Calculated properties

BaCd₂P₂ in No. 164, +1.5% biaxial strain in the (11-20) plane | GGA-PBEsol | E_strained − E_unstrained: 3.881 meV per atom | direction-averaged in-plane stress σ_ip (positive for tension): 1.728 GPa
Cu₁₃Pd₂ in No. 2, -1.5% biaxial strain in the (001) plane | PET-OMat-S (machine-learned potential) | E_strained − E_unstrained: 3.129 meV per atom | direction-averaged in-plane stress σ_ip (positive for tension): -2.790 GPa
NiPt₂Si₃Ti₃ in No. 156, +2% uniaxial strain along [11-20] | GGA-PBEsol | E_strained − E_unstrained: 3.966 meV per atom | σ (uniaxial, tension positive): 4.200 GPa
LiCrO2 in C2/m, -1.5% biaxial strain in the (001) plane | rigid-ion Morse (force field) (remark: doubtful: it relaxed to a cell whose proportions differ from the given one's by over 8%) | E_strained − E_unstrained: 5.246 meV per atom | direction-averaged in-plane stress σ_ip (positive for tension): -6.514 GPa